Computed values

At the DFT-r2SCAN level, an O atom (bonded to 3 In and 1 Zn; 3.11 Å from the defect) at an O vacancy holding two H (charge 0; as two H on metals; the missing O was bonded to 2 Ga and 1 Zn; nearest metals Ga at 1.9 Å, Zn at 2.1 Å, Ga at 2.2 Å, In at 3.4 Å and Ga at 3.7 Å) in low-density amorphous structure of InGaZnO₄ at 5.24 grams per cubic centimetre (remark: not checked against measurements; a learned potential made the glass; with the core hole its sign may differ) shows an initial-state O 1s core-level shift (CLS) from the mean O binding energy in the defect-free film of -0.09 eV and an initial-state contribution to the O 1s binding energy shift, referenced to the same atom with no defect present of 0.04 eV.